Simulation summary

Q: What does r2SCAN shifted to the HSE06 gap give for CaMg<sub>2</sub>AsP [P3m1]?
A: The theoretical absorption onset relative to the band gap is 0.84 eV, the photon energy at which the direct absorption coefficient reaches 10 μm⁻¹ is 3.04 eV, the α<sub>dir</sub>(589 nm) is 0.00 per μm and the ideal solar cell efficiency for a 0.5 μm thick absorber with direct absorption only is 4.3 %.